First-principles data

With transition-state theory on rev-vdW-DF2//r²SCAN+rVV10, we obtain for the reaction [C4H9S]* + HfCl4 → Cl* + [C4H9S]HfCl3 at a full inhibitor layer of butanethiol (bound by BuSH → C4H9S* + ½ H2; 5.6 per nm²), less one molecule per cell, on bare Cu(110) (1.08 nm² cell, gas at 10 Pa) (remark: not checked against measurements; from a constrained structure, not a true saddle; the products lie above the transition state; the top may be a constrained point on the way into the layer; with estimated vibrations) an Arrhenius E_a of the reaction from the adsorbed state at 250 °C of 0.74 eV, a lg(k/s⁻¹) for the reaction starting from the adsorbed state, 250 °C of 5.5 and a decadic logarithm of the reaction probability per incident molecule at 250 °C of -8.1.
Calculations on the reaction N-H* + MoO2Cl2 → N-MoO2Cl* + HCl on amino-functionalized HfO2(001) (monoclinic phase, μ-NH2 coverage 3.8/nm², μ-OH coverage 3.8/nm²) (lateral cell area 1.06 nm², under 10 Pa of gas) with transition-state theory on rev-vdW-DF2//r²SCAN+rVV10 (remark: this method missed its lab check on sticking probabilities; a higher saddle may lie on the way; the slab has a lower form) yield an Arrhenius E_a of the reaction from the adsorbed state at 250 °C of 0.96 eV, a lg(k/s⁻¹) for the reaction starting from the adsorbed state, 250 °C of 3.3, a log10(k_rev/s⁻¹) at 250 °C of 8.8 and a decadic logarithm of the reaction probability per incident molecule at 250 °C of -1.2.
Calculations on the reaction [C4H9S]* + Si2Cl6 → Cl* + [C4H9S]Si(SiCl3)Cl2 at a full inhibitor layer of butanethiol (bound by BuSH → C4H9S* + ½ H2; 5.6 per nm²), less one molecule per cell, on clean (100) surface of TiN (lateral cell area 1.78 nm², under 10 Pa of gas) with transition-state theory on rev-vdW-DF2//r²SCAN+rVV10 (remark: not checked against measurements; the reference layer relaxed to a lower form; with estimated vibrations) yield an Arrhenius E_a of the reaction from the adsorbed state at 400 °C of 2.17 eV, a lg(k/s⁻¹) for the reaction starting from the adsorbed state, 400 °C of -4.5 and a decadic logarithm of the reaction probability per incident molecule at 400 °C of -19.4.
With transition-state theory on r²SCAN+rVV10, we obtain for the reaction [C4H9S]* + TaCl5 → Cl* + [C4H9S]TaCl4 at a full inhibitor layer of butanethiol (bound by BuSH → C4H9S* + ½ H2; 6.1 per nm²) on bare W(110) (1.48 nm² cell, gas at 10 Pa) (remark: not checked against measurements; from a constrained structure, not a true saddle; with estimated vibrations) an Arrhenius E_a of the reaction from the adsorbed state at 400 °C of 3.49 eV, a log10(A / s⁻¹) for the reaction from the adsorbed state at 400 °C of 12.1, a lg(k/s⁻¹) for the reaction starting from the adsorbed state, 400 °C of -14.0 and a decadic logarithm of the reaction probability per incident molecule at 400 °C of -26.7.
With transition-state theory on rev-vdW-DF2//r²SCAN+rVV10, we obtain for the reaction C6H6N* + H2 → aniline + H* at a full inhibitor layer of aniline (bound by aniline + OH* → C6H6N* + H2O; 3.8 per nm²) on disordered RuO2 on Ru(0001) with an OH density of 3.8 nm⁻² (ruthenium native-oxide model) (lateral cell area 1.57 nm², under 10 Pa of gas) (remark: r2SCAN+rVV10 missed its lab check on layers' densities and losses; its electronic state is in doubt; one patch of a glass that a learned potential made) an Arrhenius E_a of the reaction from the adsorbed state at 250 °C of 0.53 eV, a lg(k/s⁻¹) for the reaction starting from the adsorbed state, 250 °C of 5.4, a log10(k_rev/s⁻¹) at 250 °C of -0.6, an Arrhenius activation energy of the gaseous product's desorption step, 250 °C of 1.66 eV, a 250 °C desorption rate constant of the gaseous product, as log10(k/s⁻¹) of 2.2 and a decadic logarithm of the reaction probability per incident molecule at 250 °C of -8.4.
With transition-state theory on rev-vdW-DF2//r²SCAN+rVV10, we obtain for the reaction Ru(tmm)(CO)3 → RuC6H6O2* + CO* (Ru(tmm)(CO)3 = tricarbonyl(trimethylenemethane)ruthenium) at a full inhibitor layer of aniline (bound by aniline → C6H6N* + ½ H2; 3.9 per nm²) on Mo(110) surface covered by half a monolayer of oxygen on triply coordinated sites in a (2×1) pattern (lateral cell area 1.82 nm², under 10 Pa of gas) (remark: not checked against measurements; a higher saddle may lie on the way; from a constrained structure, not a true saddle; the inhibitors move aside, over an unknown barrier; with estimated vibrations) an Arrhenius E_a of the reaction from the adsorbed state at 250 °C of 3.18 eV, a lg(k/s⁻¹) for the reaction starting from the adsorbed state, 250 °C of -18.1, a log10(k_rev/s⁻¹) at 250 °C of 3.2 and a log10 of forward reaction events per site per second at 250 °C, disregarding the reverse reaction of -29.0.
Calculations on the reaction N-H* + MoCp2H2 → N-MoH(C5H5)2* + H2 (MoCp2H2 = bis(cyclopentadienyl)dihydridomolybdenum) at a full inhibitor layer of acetic acid (bound by AcOH + NH2* → C2H3O2* + NH3; 4.3 per nm²) on amorphous Si3N4, surface groups: 4.3 NH2/nm² + 4.3 NH/nm² (lateral cell area 1.16 nm², under 10 Pa of gas) with transition-state theory on r²SCAN+rVV10 (remark: not checked against measurements; a spectator ligand has slipped on or left its metal; an unconfirmed saddle; its edge-sharing tetrahedra may be unusually reactive; one patch of a glass that a learned potential made; the slab has a lower form; with estimated vibrations) yield an Arrhenius E_a of the reaction from the adsorbed state at 250 °C of 3.06 eV, a log10(A / s⁻¹) for the reaction from the adsorbed state at 250 °C of 11.5, a lg(k/s⁻¹) for the reaction starting from the adsorbed state, 250 °C of -18.0, a log10(k_rev/s⁻¹) at 250 °C of 0.4 and a decadic logarithm of the reaction probability per incident molecule at 250 °C of -28.1.
With transition-state theory on r²SCAN+rVV10, we obtain for the reaction O-H* + Ru(tmm)(CO)3 → O-Ru(CO)3(tmm·H)* (Ru(tmm)(CO)3 = tricarbonyl(trimethylenemethane)ruthenium) on GaN(0001) with 75% of the surface Ga atoms bearing OH and 25% bearing H2O (lateral cell area 1.05 nm², under 10 Pa of gas) (remark: this method missed its lab check on sticking probabilities; other bonds change too; the polar slab has an unscreened field; the slab has a lower form; with estimated vibrations) an Arrhenius E_a of the reaction from the adsorbed state at 250 °C of 1.22 eV, a log10(A / s⁻¹) for the reaction from the adsorbed state at 250 °C of 12.0, a lg(k/s⁻¹) for the reaction starting from the adsorbed state, 250 °C of 0.3 and a log10 of forward reaction events per site per second at 250 °C, disregarding the reverse reaction of -8.5.
Calculations on the reaction Ru(C6H6)(chd) → Ru(C6H6)* + chd (Ru(C6H6)(chd) = (benzene)(1,3-cyclohexadiene)ruthenium) on hydroxylated m-ZrO2(-111) slab carrying 4.5 bridging OH per nm² (lateral cell area 1.33 nm², under 10 Pa of gas) with transition-state theory on optB88-vdW//r²SCAN+rVV10 (remark: r2SCAN+rVV10 missed its lab check on sticking probabilities; a lower path may exist) yield an Arrhenius E_a of the reaction from the adsorbed state at 250 °C of 1.96 eV, a lg(k/s⁻¹) for the reaction starting from the adsorbed state, 250 °C of -6.0, a log10(k_rev/s⁻¹) at 250 °C of 5.8 and a decadic logarithm of the reaction probability per incident molecule at 250 °C of -15.4.
Calculations on the reaction Ru(EtCp)2 → C14H17Ru* + H* (by C-H scission; Ru(EtCp)2 = bis(ethylcyclopentadienyl)ruthenium) at a full inhibitor layer of bis(dimethylamino)dimethylsilane (bound by SiMe2(NMe2)2 → SiC6H17N2* + ½ H2; 0.7 per nm²) on clean cobalt (0001) surface (lateral cell area 1.47 nm², under 10 Pa of gas) with transition-state theory on r²SCAN+rVV10 (remark: not checked against measurements; the inhibitors move aside, over an unknown barrier; with estimated vibrations) yield an Arrhenius E_a of the reaction from the adsorbed state at 250 °C of 0.19 eV, a log10(A / s⁻¹) for the reaction from the adsorbed state at 250 °C of 13.1 and a lg(k/s⁻¹) for the reaction starting from the adsorbed state, 250 °C of 11.3.
With transition-state theory on HSE06-D3(BJ)//r²SCAN+rVV10, we obtain for the reaction Ru(EtCp)2 → RuC14H17* + H* (Ru(EtCp)2 = bis(ethylcyclopentadienyl)ruthenium) at a full inhibitor layer of (dimethylamino)trimethylsilane (bound by SiMe3(NMe2) → SiC3H9* + C2H6N*; 0.7 per nm²) on dried amorphous SiO2, with strained, exposed Si and 1.4 free OH per nm² (1.45 nm² cell, gas at 10 Pa) (remark: not checked against measurements; an unconfirmed saddle; one patch of a glass that a learned potential made; the slab has a lower form; with estimated vibrations) an Arrhenius E_a of the reaction from the adsorbed state at 250 °C of 2.03 eV, a lg(k/s⁻¹) for the reaction starting from the adsorbed state, 250 °C of -8.5, a log10(k_rev/s⁻¹) at 250 °C of 1.1 and a log10 of forward reaction events per site per second at 250 °C, disregarding the reverse reaction of -12.5.
With transition-state theory on optB88-vdW//r²SCAN+rVV10, we obtain for the reaction Si-H* + Ru(EtCp)2 → Si-Ru(EtCp)* + EtCpH (Ru(EtCp)2 = bis(ethylcyclopentadienyl)ruthenium) at a full inhibitor layer of butanethiol (bound by BuSH + NH2* → C4H9S* + NH3; 3.4 per nm²), less one molecule per cell, on NH2/H-terminated Si(100)-(2×1) (one of each per dimer, all NH2 on the same side of the dimer row) (lateral cell area 1.18 nm², under 10 Pa of gas) (remark: not checked against measurements; a spectator ligand has slipped on or left its metal; an unconfirmed saddle; crowded by its periodic images; with estimated vibrations) an Arrhenius E_a of the reaction from the adsorbed state at 250 °C of 2.31 eV and a lg(k/s⁻¹) for the reaction starting from the adsorbed state, 250 °C of -11.2.